Simulation summary

SnAuPr (P63/mmc)
functional: r2SCAN
zz component of the Sn electric-field-gradient tensor in its principal axis system: -5.70 ×10²¹ V/m²
tin electric field gradient (EFG) asymmetry parameter: 0.00

AuMgO2 (P-1)
functional: r2SCAN
zz component of the Mg electric-field-gradient tensor in its principal axis system: 2.04 ×10²¹ V/m²
magnesium electric field gradient (EFG) asymmetry parameter: 0.74
absolute value of the nuclear quadrupole coupling constant of magnesium: 9.83 MHz
highest Mg NQR frequency: 2.71 MHz

barium hydroxybromide (Ba(OH)Br) (P63mc)
functional: r2SCAN
zz component of the Ba electric-field-gradient tensor in its principal axis system: 10.0 ×10²¹ V/m²
barium electric field gradient (EFG) asymmetry parameter: 0.00
absolute value of the nuclear quadrupole coupling constant of barium: 57.1 MHz
highest Ba NQR frequency: 28.5 MHz
zz component of the O electric-field-gradient tensor in its principal axis system: 12.9 ×10²¹ V/m²
oxygen electric field gradient (EFG) asymmetry parameter: 0.00

NiAl2O4 (Imma)
functional: r2SCAN+U
zz component of the Ni electric-field-gradient tensor in its principal axis system: 1.94 ×10²¹ V/m²
nickel electric field gradient (EFG) asymmetry parameter: 0.08
absolute value of the nuclear quadrupole coupling constant of nickel: 7.59 MHz
highest Ni NQR frequency: 3.80 MHz

K2Tl3InCl6 (C2/m)
functional: r2SCAN+rVV10
zz component of the K electric-field-gradient tensor in its principal axis system: -0.142 ×10²¹ V/m²
potassium electric field gradient (EFG) asymmetry parameter: 0.80
absolute value of the nuclear quadrupole coupling constant of potassium: 0.207 MHz
highest K NQR frequency: 0.114 MHz
zz component of the In electric-field-gradient tensor in its principal axis system: 0.85 ×10²¹ V/m²
indium electric field gradient (EFG) asymmetry parameter: 0.36

AlTa4S8 (F-43m)
functional: r2SCAN
zz component of the Al electric-field-gradient tensor in its principal axis system: 0.00 ×10²¹ V/m²
zz component of the Ta electric-field-gradient tensor in its principal axis system: 5.73 ×10²¹ V/m²
tantalum electric field gradient (EFG) asymmetry parameter: 0.00
absolute value of the nuclear quadrupole coupling constant of tantalum: 439 MHz
highest Ta NQR frequency: 94.0 MHz

In5CuSr (P4/mmm)
functional: r2SCAN
zz component of the Sr electric-field-gradient tensor in its principal axis system: 1.54 ×10²¹ V/m²
strontium electric field gradient (EFG) asymmetry parameter: 0.00
absolute value of the nuclear quadrupole coupling constant of strontium: 11.4 MHz
highest Sr NQR frequency: 1.89 MHz
zz component of the Cu electric-field-gradient tensor in its principal axis system: -0.27 ×10²¹ V/m²
copper electric field gradient (EFG) asymmetry parameter: 0.00

PdZr2S4 (Fd-3m)
functional: r2SCAN
zz component of the Pd electric-field-gradient tensor in its principal axis system: 0.00 ×10²¹ V/m²
zz component of the Zr electric-field-gradient tensor in its principal axis system: -0.50 ×10²¹ V/m²
zirconium electric field gradient (EFG) asymmetry parameter: 0.00
absolute value of the nuclear quadrupole coupling constant of zirconium: 2.14 MHz
highest Zr NQR frequency: 0.643 MHz
zz component of the S electric-field-gradient tensor in its principal axis system: 2.41 ×10²¹ V/m²